First-principles data

| compound | system | functional | remark | result |
|---|---|---|---|---|
| cyclo[CH2CH2CH2CH2CH2] adsorbed on Si-terminated MnP-type RhSi(011) (axes b < a < c) | - | RPBE//rev-vdW-DF2 | the same calculation in rev-vdW-DF2 missed its lab check | E_ads (negative if bound) 0.29 eV; formation energy referenced to gas-phase CH4 and H2 4.39 eV |
| octamethylcyclotetrasiloxane adsorbed on α-cristobalite SiO2(101) with 4.9 single silanols per nm² | non-dissociative adsorption, θ = 0.61 nm⁻² | HSE06-D3//r2SCAN+rVV10 | the same calculation in r2SCAN+rVV10 missed its lab check | adsorption energy E_ads (negative = exothermic) -1.22 eV |
| MeSH adsorbed on amorphous Si3N4 with 4.3 NH2 and 4.3 NH per nm² | coverage 0.86 per nm², intact | rev-vdW-DF2//r2SCAN+rVV10 | not checked against measurements; one small patch, and a learned potential made the glass; the surface is metastable, as it has a lower form | adsorption energy E_ads (negative = exothermic) -0.58 eV |
| adsorbed Al(C5H7O2)I2 on the mixed Al–Ni-terminated (110) facet of NiAl | acac: acetylacetonate | RPBE//rev-vdW-DF2 | the same calculation in rev-vdW-DF2 missed its lab check | E_ads (negative if bound) 1.37 eV; formation energy E_f with respect to solid aluminum and gaseous CH4, H2O, HI and H2 3.88 eV |
| F atom adsorbed on Mo(110) at a C precoverage of 11.6 nm⁻² | 1.12 nm² of surface per periodic cell | RPBE//rev-vdW-DF2 | the same calculation in rev-vdW-DF2 missed its lab check on clean surfaces; the surface itself rearranges; the layer rearranges into a lower form than its reference; the search may have missed a lower arrangement of the layer; may include a further rebuilding of the surface | E_ads (negative if bound) -5.20 eV; adsorption energy penalty vs. the clean surface (positive = weaker binding) -0.59 eV |
| MoCl5-adsorbed hydroxylated anatase TiO2 (001) surface, 4.7 terminal OH groups/nm² | non-dissociative adsorption, θ = 0.78 nm⁻² | r2SCAN+rVV10 | not checked against measurements; the real surface's reconstruction is left out | adsorption energy E_ads (negative = exothermic) -1.38 eV |
| ZrCp(NMe2)3 adsorbed on bare Pt(111) | non-dissociative adsorption, θ = 0.94 nm⁻² | rev-vdW-DF2 | the same calculation in r2SCAN+rVV10 missed its lab check | adsorption energy E_ads (negative = exothermic) -2.91 eV |
| Si(nPr)(OMe)3 adsorbed on bare RuO2(110) | non-dissociative adsorption, θ = 0.85 nm⁻² | rev-vdW-DF2 | the same calculation in r2SCAN+rVV10 missed its lab check | adsorption energy E_ads (negative = exothermic) -2.50 eV |
| NH3/Si(111):Cl, with each top-layer Si bonded to a single Cl | non-dissociative adsorption, θ = 0.87 nm⁻² | rev-vdW-DF2//r2SCAN+rVV10 | not checked against measurements | adsorption energy E_ads (negative = exothermic) -0.12 eV |
| adsorbed WF6 on a fluorinated α-Al2O3 (0001) surface carrying 15.3 bridging F atoms per nm² | non-dissociative adsorption, θ = 0.73 nm⁻² | RPA@PBEsol//r2SCAN+rVV10 | not checked against measurements | adsorption energy E_ads (negative = exothermic) -0.18 eV |
| chlorine adatom on a clean tantalum (110) surface | adsorbate density 0.81 nm^-2 | r2SCAN+rVV10 | this method missed its lab check | adsorption energy E_ads (negative = exothermic) -5.07 eV; binding energy relative to ½ Cl2 (negative = more stable than ½ Cl2) -3.76 eV |
| RuO4 adsorbed on Ru(0001) precovered with 5.9 O per nm² | 1.02 nm² cell | RPBE//rev-vdW-DF2 | the same calculation in rev-vdW-DF2 missed its lab check on clean surfaces; a bond is so stretched that an adsorbate may be little more than its pieces; an adsorbed state may be short-lived; a ligand has nearly left the adsorbed molecule | E_ads (negative if bound) -1.48 eV |
| atomic F adsorbed on hydroxylated monoclinic HfO2(-111), with 2.3 terminal OH, 2.3 bridging OH and 2.3 H2O per nm² | adsorbate density 0.76 nm^-2 | r2SCAN+rVV10 | not checked against measurements | adsorption energy E_ads (negative = exothermic) -2.77 eV; binding energy relative to ½ F2 (negative = more stable than ½ F2) -1.90 eV |
| SiCl4/Ge(111):Cl, with each top-layer Ge bonded to a single Cl | non-dissociative adsorption, θ = 0.80 nm⁻² | r2SCAN+rVV10 | not checked against measurements | adsorption energy E_ads (negative = exothermic) -0.29 eV |
| Si(nPr)(OMe)3 adsorbed on 4H-SiC(0001), with one OH on each top Si atom | non-dissociative adsorption, θ = 0.56 nm⁻² | r2SCAN+rVV10 | not checked against measurements; an idealized termination | adsorption energy E_ads (negative = exothermic) -0.82 eV |
| atomic F adsorbed on fluorinated bixbyite In2O3(111), with 10.1 F per nm² | adsorbate density 0.56 nm^-2 | rev-vdW-DF2//r2SCAN+rVV10 | not checked against measurements; the gap nearly closes, so it's sensitive to the cell and method; one of several forms of this termination; a bond of the surface opens | adsorption energy E_ads (negative = exothermic) -1.99 eV; binding energy relative to ½ F2 (negative = more stable than ½ F2) -0.81 eV |
| cyclo[CH2CH2CH2CHCH] adsorbed on Ir(111) | - | r2SCAN+rVV10//rev-vdW-DF2 | the same calculation in rev-vdW-DF2 missed its lab check | E_ads (negative if bound) -1.84 eV; formation energy referenced to gas-phase CH4 and H2 3.59 eV |
| SiFI3 adsorbate on NbSi2(10-12), Si-terminated | - | RPBE//rev-vdW-DF2 | the same calculation in rev-vdW-DF2 missed its lab check | E_ads (negative if bound) 0.37 eV; E_form using HF, SiH4, HI and H2 gases as references -2.44 eV |
| HI(ads) on W(110) | - | rev-vdW-DF2 | this method missed its lab check | E_ads (negative if bound) -0.84 eV |
| atomic N adsorbed on bare CoSi2(111), ending in a Si-Co-Si trilayer | coverage 0.91 per nm² | vdW-DF2 | not checked against measurements; a bond of the surface opens | adsorption energy E_ads (negative = exothermic) -4.94 eV; binding energy relative to ½ N2 (negative = more stable than ½ N2) 0.18 eV |
| MoO2Cl adsorbate on Mo5Si3(110), Si-terminated | - | optB88-vdW//rev-vdW-DF2 | the same calculation in rev-vdW-DF2 missed its lab check | E_ads (negative if bound) -4.02 eV; formation energy referenced to solid Mo and gas-phase HCl, H2O and H2 -2.56 eV |
| phenol adsorbed on TiN(111), with a full layer of NH in the places of the next N | coverage 1.08 per nm², intact | vdW-DF2 | not checked against measurements; an idealized termination | adsorption energy E_ads (negative = exothermic) -0.49 eV |
| phenylamine adsorbed on an unpassivated copper (100) surface | non-dissociative adsorption, θ = 0.99 nm⁻² | vdW-DF2 | the same calculation in r2SCAN+rVV10 missed its lab check | adsorption energy E_ads (negative = exothermic) -0.74 eV |
| hexafluorobutadiene adsorbed on bare RuAl(110) | non-dissociative adsorption, θ = 1.00 nm⁻² | vdW-DF2 | the same calculation in r2SCAN+rVV10 missed its lab check; at best metastable, as a reacted form is lower in r2SCAN+rVV10 | adsorption energy E_ads (negative = exothermic) -1.36 eV |